Simulation summary

layer of atomic oxygen adsorbed on the nitrogen-terminated (10-11) face of ε-TaN, simulation cell of 1.12 nm² in the surface plane / optB88-vdW//rev-vdW-DF2 (remark: not checked against measurements; the surface itself rearranges; may be far too high, as forms that rebuild the surface were set aside) / E_f per adsorbate at 17.9 nm⁻² (average, referenced to O2(g)): -2.74 eV
H at an interstitial site in amorphous In-Zn oxide (In:Zn = 2:1 at. ratio), site mean / HSE (remark: a learned potential made the glass; not checked against measurements; some of its traps are shallow in r2SCAN, and may ionise in a larger cell) / energy of a hydroxyl with two nearby trapped electrons relative to the hydride in charge state -1: -0.56 eV
gaseous PO2Cl, name: chlorodioxophosphorus / ωB97M-V//ωB97X-D3(BJ) (remark: not checked against measurements) / ionization energy without geometry relaxation: 12.43 eV / AIE: 12.05 eV / vertical EA: 0.55 eV / adiabatic electron affinity E_ea: 2.10 eV / negative-ion vertical detachment energy: 3.45 eV
bare Rh(111) slab, S atom (bonded to 2 H, and to 2 Rh of the surface) of intact adsorbed H2S, adsorbed at an areal density of 1.01/nm² / r2SCAN ΔSCF on r2SCAN+rVV10 geometries (remark: at best metastable, as a reacted form is lower) / binding energy of the S 2p3/2 photoemission line (zero at the Fermi level, calibrated using one measured line): 164.22 eV
SiH4 adsorbed on hydroxylated α-Al2O3(1-102), with 4.1 terminal OH and 4.1 bridging OH per nm², coverage 0.82 × 10¹⁴ cm⁻², molecular state / r2SCAN+rVV10 (remark: not checked against measurements) / adsorption energy, defined as E(adsorbate/surface) − E(surface) − E(free adsorbate): -0.54 eV
amorphous InGaZnO4, O atom (neighbours Ga at 1.85 Å (which has 4 O), In at 2.15 Å (6 O), In at 2.37 Å (4 O), In at 2.44 Å (4 O); 3.06 Å from the defect) at an O vacancy (charge 0; the missing O was bonded to 2 In and 1 Zn; nearest metals In at 1.7 Å, In at 2.0 Å, Zn at 2.6 Å, Ga at 3.4 Å and Ga at 3.7 Å) / r²SCAN (remark: such values missed their lab check; a learned potential made the glass) / nuclear quadrupole coupling constant C_Q of ¹⁷O: 3.69 MHz / η_Q: 0.72
amorphous In-Zn oxide (In:Zn = 1:3), O atom (neighbours Zn at 2.04 Å (which has 4 O), In at 2.15 Å (5 O), In at 2.18 Å (5 O), In at 2.26 Å (6 O)), defect-free, quenched sample 4 / r²SCAN (remark: not checked against measurements; a learned potential made the glass) / initial-state O 1s core-level binding energy shift relative to the O average in the defect-free film: 0.70 eV
gas-phase protolysis Ru(CH3)Cp(CO)2 + CH3OH → Ru(CH3O)Cp(CO)2 + CH4 / transition-state theory with Eckart tunneling on ωB97M-V//ωB97X-D3(BJ) (remark: this method missed its lab check on rates) / log₁₀ of the rate coefficient in cm³ molecule⁻¹ s⁻¹ at 100 °C in the high-pressure limit: -43.6 / log₁₀ of the rate coefficient in cm³ molecule⁻¹ s⁻¹ at 200 °C in the high-pressure limit: -37.5 / log₁₀ of the rate coefficient in cm³ molecule⁻¹ s⁻¹ at 300 °C in the high-pressure limit: -33.4 / log₁₀ of the rate coefficient in cm³ molecule⁻¹ s⁻¹ at 400 °C in the high-pressure limit: -30.5
6-cation-layer rutile (P42/mnm) TiO2(101) slab in vacuum, lateral cell dimensions optimized, as-cut areas used, no adsorbates / PBEsol on r2SCAN+rVV10 geometries (remark: not checked against measurements) / surface energy (mean of both faces): 1.13 J/m^2 / absolute vacuum-level difference between the two surfaces: 0.00 eV
a free-standing (100) film of 6 cation layers cut from body-centred tetragonal (P42/mnm) ZnO, indexed on a 5.5 × 5.5 × 3.3 Å cell, bare / PBEsol on r2SCAN+rVV10 geometries (remark: not checked against measurements) / surface energy (mean of both faces): 0.67 J/m^2 / energy relative to bulk wurtzite (P63mc): 187.2 meV per cation / energy of the crystal that it was cut from relative to the bulk wurtzite (P63mc) phase: 61.9 meV per cation / absolute vacuum-level difference between the two surfaces: 0.01 eV
gaseous CI4, name: tetraiodomethane / ωB97X-D3(BJ) / ZPE: 0.174 eV / lowest harmonic vibrational frequency: 87 cm^-1 / largest harmonic wavenumber: 679 cm^-1
otherwise H-covered Si(110), band of the Si-H stretch of SiH bonded to three Si (2 modes per cell) at the reacting site before the step Si2H6(g) → SiH3* + SiH3* (at two bonded surface atoms (bare Ge and bare Ge)), 1.3 nm² cell / r2SCAN+rVV10 / mean bond distance of the stretching bonds: 1.496 Å / Cartesian IFC between the bonded atoms in the bond direction: 15.7 eV/Å²
2H-WS2 (P63/mmc) with 12.5% of the W atoms replaced by Nb (2.3×10²¹ cm⁻³), non-SOC calculation, bulk layered phase, ordered array of charge-neutral dopants, undoped lattice constants from r2SCAN+rVV10 / HSE06 on r2SCAN+rVV10 geometries (remark: this method missed its lab check) / rigid-band m*_opt of the dopant-free host at matched hole concentration: 0.779 m0 / unscreened intraband plasma energy ħω_p of the dopant-free host with the Fermi level rigidly shifted to the same hole density: 2.02 eV
sinoite (disilicon dinitride oxide), missing Si atom, charge -1, spin 1/2, about C1 symmetry, nucleus: N with 2 Si at 1.71 Å, with the most spin / r2SCAN on HSE06 geometries (remark: this charge is never the stable one) / quadrupolar coupling constant C_Q for nitrogen-14: 5.25 MHz / Voronoi spin population of the atom: 0.829 electrons
free pair of neutral potassium and arsenic atoms, lowest electronic state obtained, classical binary collision, repulsive part of the potential only, energy in the centre-of-mass frame / scalar-relativistic CCSD(T) (remark: not checked against measurements) / diffusion cross-section Q⁽¹⁾ at E = 100 eV: 3.92 Å² / diffusion cross-section Q⁽¹⁾ at E = 300 eV: 2.28 Å² / diffusion cross-section Q⁽¹⁾ at E = 1000 eV: 1.11 Å²
amorphous InGaO_x (In/Ga = 3/1), In atom (bonded to 6 O; 3.78 Å from the defect) at an O vacancy holding one H (charge -1; as H on metal; the missing O was bonded to 3 In and 1 Ga; nearest metals In at 2.0 Å, Ga at 2.1 Å, In at 2.5 Å, In at 3.3 Å and In at 3.6 Å) / r²SCAN (remark: such values missed their lab check, which had only other elements; a learned potential made the glass; it may ionize in a larger cell; metals trap two of the electrons, and in HSE06 such forms are almost never as stable as charge +1; includes a lasting rearrangement of the glass) / C_Q (e²qQ/h) of ¹¹⁵In: 75 MHz / η_Q: 0.74
WSi2 thermal ALD with alternating WCl6 and SiH2Cl2 pulses, WCl6 first, on Si-terminated tetragonal WSi2(112), doses: 10 Pa for 2 s then 100 Pa for 10 s, with 5 s purges / a mean-field microkinetic model on optB88-vdW//rev-vdW-DF2 (worse than guessing on published processes) (remark: this model missed its lab check; some by-products' volatility is assumed; saturation is unsure, as dense layers rebuild the surface; a dose's limit may be the assumed depth at some temperatures) / lower bound of the atomic layer deposition temperature window, scanned over 50–400 °C: 400 °C / highest temperature of the ALD window, scanned from 50 to 400 °C: 400 °C
copper substituted for molybdenum at the (112)[1-10] symmetrical tilt grain boundary in C11b-structured MoSi2, most stable solute configuration, Γ = 1/0.82 atoms/nm² / r²SCAN / distance from the Cu solute to the nearest Si atom: 2.45 Å / distance from the Cu solute to the nearest Mo atom: 2.97 Å / QTAIM charge of the Cu solute: -0.09 e / site volume of the Cu solute from Voronoi tessellation: 14.1 Å^3
4H-SiC [P63mc], interstitial N, net spin 1 μB at charge 0 and 0 μB at charge -1, in a metastable form at charge -1 / HSE (remark: such energies were too low in their lab check) / vertical absorption energy for exciting an electron from the defect at charge -1 to the conduction band: 1.80 eV / vertical emission energy for radiative capture of a hole by the defect in charge state -1: 1.34 eV / vertical absorption energy for exciting a valence band electron to the defect at charge 0: 3.10 eV
wurtzite AlN in which Ti replaces 8.33% of the cations and C replaces 8.33% of the anions, σ = 0, monodomain, single SQS configuration, Al44Ti4C4N44 / HSE (remark: not checked against measurements) / piezoelectric coefficient e33: 1.79 C/m2 / piezoelectric coefficient e31: -0.60 C/m2 / piezoelectric coefficient e15: -0.25 C/m2 / effective piezoelectric stress coefficient e31,f of a clamped film: -1.25 C/m2
zinc-blende SiGe [F-43m], Ag on Si's site, an ordered alloy, in its lowest form at each charge / HSE (remark: the spin is unsure; not checked against measurements) / diagonal component of the isotropic elastic dipole tensor, P_11 = P_22 = P_33 (charge state 0, positive for lattice expansion): 4.1 eV
Ru(0001) (clean surface), reaction MoCl5 → MoCl4* + Cl* at a full inhibitor layer of acetic acid (bound by AcOH → C2H3O2* + ½ H2; 7.6 per nm²), less one molecule per cell,, lateral cell area: 1.57 nm² / r2SCAN+rVV10 (remark: not checked against measurements; from a constrained structure, not a true saddle; the inhibitors move aside, over an unknown barrier; the top may be a constrained point on the way into the layer) / ΔE_TS (vs. separated reactants): -1.41 eV / change in transition-state energy due to the inhibitor (inhibited − uninhibited, most favorable site on each): 4.41 eV
SiF2CH3 adsorbed on Si-terminated PtSi(011) (axes b < a < c) / optB88-vdW//rev-vdW-DF2 (remark: the same calculation in rev-vdW-DF2 missed its lab check) / E_form using CH4, SiH4, HF and H2 gases as references: -3.45 eV
NH3 on fluorinated m-HfO2(001) (7.6 bridging F/nm²), coverage 0.95 × 10¹⁴ cm⁻², molecular state / RPA@PBEsol//r2SCAN+rVV10 (remark: not checked against measurements; one of several forms of this termination; the surface is metastable, as it has a lower form) / adsorption energy, defined as E(adsorbate/surface) − E(surface) − E(free adsorbate): -1.49 eV
gaseous Fe(O2CH)2, name: bis(formato)iron / r2SCAN-D4//ωB97X-D3(BJ) (remark: not checked against measurements) / ionization energy without geometry relaxation: 8.62 eV / AIE: 8.23 eV / adiabatic electron affinity including structural rearrangement of the anion: 1.34 eV / vertical electron detachment energy of the rearranged anion: 2.37 eV
amorphous oxide with a metal composition of In:Ga:Zn = 2:2:1, Ga atom (bonded to 4 O at 1.79 to 1.88 Å), quenched, defect-free, sample ID 3 / HSE06 on r2SCAN geometries (remark: such values missed their lab check; a learned potential made the glass) / ⁷¹Ga quadrupole coupling constant (C_Q): -25.5 MHz
nickel monoaluminide (NiAl) [Pm-3m, No. 221] / r²SCAN (remark: not checked against measurements) / bulk ballistic G/A along [1-10] (T = 300 K): 1.03 ×10¹⁵ S/m²
kingstonite (Rh3S4), crystal structure from r2SCAN, cell edges c, a, b in order of increasing length / r2SCAN+SOC + Boltzmann transport with a constant relaxation time (remark: the same calculation in r2SCAN missed its lab check on Hall coefficients for a constant mean free path; the mean Hall coefficient's sign depends on the scattering that is assumed) / direction-averaged initial slope dρ_H/dB of the ordinary Hall resistivity at 295 K (negative if electron-like): -1.50 ×10⁻¹⁰ m³/C
aqueous cleavage of the In-O bond of In(OH)2(H2O)-OZn(OH)(H2O)2 (a cluster model of an oxide of In, Ga, Zn or Sn, such as IGZO or ITO) by HCl, 3 additional explicit water molecules, 1 M preassociated etchant, incoming ligand binds to the metal first / ωB97M-V/C-PCM//B3LYP-D4 (remark: this method missed its lab check; includes the metal's uptake of water; the metal may hold too few waters; forms with a further bridge, which can be much lower, were left out) / free energy of the pre-reaction complex with respect to the isolated reactants at 25 °C: -79.0 kJ/mol / Gibbs free energy change at 25 °C from the separated reactants to transition state 1 (In-Cl bond-forming step): -59.6 kJ/mol / G(first intermediate) − G(separated reactants) at 25 °C (intermediate with the bond intact and a new non-water group on the metal): -96.1 kJ/mol / Gibbs energy ΔG of transition state 2 (transfer of hydrogen) relative to the infinitely separated reactants at 25 °C: -71.7 kJ/mol / relative free energy of the bond-intact second intermediate bearing a new non-aqua ligand on the metal (25 °C, sum of isolated reactants set to zero): -69.5 kJ/mol / ΔG(separated reactants → In-O cleavage TS3) at 25 °C: -60.5 kJ/mol
Al8Mo3 [C2/m, No. 12], off-center substitutional Cl at the Mo site, Mo 2a site, β = 101° / r²SCAN / relaxation volume in a 220-site supercell: 11.6 Å^3 / shortest defect–Al distance: 2.35 Å / off-center displacement of the Cl defect atom: 1.00 Å
a Si dangling bond (backed by three Si) near the interface of HfO2/nitrided SiO2 on Si(001), 1.1 Å into the Si from interface 1, the upper (001) face of Si against SiO2 / HSE (remark: one site in one model; this method missed its lab check) / isotropic 29Si hyperfine parameter at the most spin-polarized atom in charge state 0: -152.9 MHz
amorphous oxide with a metal composition of In:Ga:Zn = 3:2:1, Zn atom (bonded to 4 O; 3.79 Å from the defect) at an O vacancy (charge +2; the missing O was bonded to 2 In and 1 Ga; nearest metals In at 2.2 Å, Ga at 2.3 Å, In at 2.6 Å, In at 3.0 Å and Ga at 3.4 Å) / r²SCAN (remark: not checked against measurements; a learned potential made the glass; without the cell's charged background, about 0.2 eV higher per unit of positive charge; with the core hole its sign may differ) / initial-state Zn 1s core-level binding energy shift relative to the Zn average in the defect-free film: 0.29 eV / initial-state ΔBE(Zn 1s) vs. the same atom without the defect: 0.24 eV